DFT results

* substitutional Mo (Si site) at the (011) twin boundary of NiSi in the MnP structure, areal solute density 3.01 atoms/nm²: LAK + Landauer transport (remark: the same calculation in r2SCAN missed its lab check on pure metals' clean boundaries; the solute hardly binds there; the solute's site lies off the boundary plane; the solute changed the boundary's structure; may not be converged) specific resistance added to the clean boundary's 0.64 fΩ m², specific resistance 2.52 fΩ m², mean electron reflection probability 58.6 %, Landauer conductance per area 0.2321 ×10¹⁵ S/m²
* Ni at the Σ3(110) twist GB in bcc Mo, substitutional (Mo replaced), solute loading 2.37 atoms per nm²: PBEsol + Landauer transport (remark: the same calculation in r2SCAN missed its lab check on pure metals' clean boundaries; may not be converged) specific resistance added to the clean boundary's 0.079 fΩ m², specific resistance 0.820 fΩ m², mean electron reflection probability 49.5 %, Landauer conductance per area 0.6043 ×10¹⁵ S/m²
* Ru at the Σ5 (001) twist grain boundary in fcc Rh, substituting for Rh, 2.77 solute atoms per nm²: r2SCAN + Landauer transport (remark: this method missed its lab check on pure metals' clean boundaries; may not be converged) specific resistance added to the clean boundary's 0.030 fΩ m², specific resistance 0.429 fΩ m², mean electron reflection probability 50.5 %, Landauer conductance per area 1.178 ×10¹⁵ S/m²
* magnesium at the symmetric [-111] tilt boundary Σ7 (321) of fcc iridium, substitutional (Ir replaced), solute loading 3.62 atoms per nm²: PBEsol with spin–orbit coupling + Landauer transport (remark: the same calculation in r2SCAN missed its lab check on pure metals' clean boundaries; the solute changed the boundary's structure; may not be converged) specific resistance added to the clean boundary's 0.152 fΩ m², specific resistance 0.895 fΩ m², mean electron reflection probability 63.1 %, Landauer conductance per area 0.7049 ×10¹⁵ S/m²
* Si at the Σ19 (116)[1-10] symmetric tilt grain boundary in bcc W, substituting for W, 1.62 solute atoms per nm²: r2SCAN + Landauer transport (remark: this method missed its lab check on pure metals' clean boundaries; the functionals differ widely on the added resistance; may not be converged) specific resistance added to the clean boundary's 0.020 fΩ m², specific resistance 1.32 fΩ m², mean electron reflection probability 53.7 %, Landauer conductance per area 0.4061 ×10¹⁵ S/m²
* Mn substituting for Sc at the Σ11 (113)[1-10] symmetric tilt grain boundary in L12 Al3Sc, 0.9 solute atoms per nm²: r2SCAN + Landauer transport (remark: this method missed its lab check on pure metals' clean boundaries; what a magnetic solute adds depends strongly on the functional; may not be converged) specific resistance added to the clean boundary's -0.050 fΩ m², specific resistance 1.69 fΩ m², mean electron reflection probability 49.1 %, Landauer conductance per area 0.2909 ×10¹⁵ S/m²
* Cl at the (11-24)[1-100] symmetric tilt grain boundary in hcp Ru, substituting for Ru, 3.1 solute atoms per nm²: LAK + Landauer transport (remark: the same calculation in r2SCAN missed its lab check on pure metals' clean boundaries; may not be converged) specific resistance added to the clean boundary's 0.141 fΩ m², specific resistance 0.890 fΩ m², mean electron reflection probability 61.1 %, Landauer conductance per area 0.6869 ×10¹⁵ S/m²
* interstitial F at the Σ5 (310)[001] symmetric tilt grain boundary in θ-CuAl2, areal solute density 2.2 atoms/nm²: PBEsol + Landauer transport (remark: the same calculation in r2SCAN missed its lab check on pure metals' clean boundaries; may include another fault beside the boundary; may not be converged) specific resistance added to the clean boundary's 0.234 fΩ m², specific resistance 0.681 fΩ m², mean electron reflection probability 39.4 %, Landauer conductance per area 0.5788 ×10¹⁵ S/m²
* fcc Al Σ11 (113)[1-10] symmetric tilt GB with O at the boundary, interstitially segregated, 1.08 solute atoms per square nanometre: r2SCAN + Landauer transport (remark: this method missed its lab check on pure metals' clean boundaries; may not be converged) specific resistance added to the clean boundary's 0.035 fΩ m², specific resistance 0.382 fΩ m², mean electron reflection probability 35.4 %, Landauer conductance per area 0.9271 ×10¹⁵ S/m²
* Σ7 (321) symmetric tilt boundary about [-111] in CsCl-type NiAl with titanium in place of aluminum, areal solute density 1.09 atoms/nm²: r2SCAN + Landauer transport (remark: this method missed its lab check on pure metals' clean boundaries; may not be converged) specific resistance added to the clean boundary's 0.153 fΩ m², specific resistance 0.892 fΩ m², mean electron reflection probability 48.2 %, Landauer conductance per area 0.5403 ×10¹⁵ S/m²
* RuAl (CsCl-type) Σ9[1-10](221) STGB with Ti on Al sites, areal solute density 3.75 atoms/nm²: r2SCAN + Landauer transport (remark: this method missed its lab check on pure metals' clean boundaries; the solute hardly binds there; the solute's site lies off the boundary plane; may not be converged) specific resistance added to the clean boundary's 0.174 fΩ m², specific resistance 1.02 fΩ m², mean electron reflection probability 58.5 %, Landauer conductance per area 0.5714 ×10¹⁵ S/m²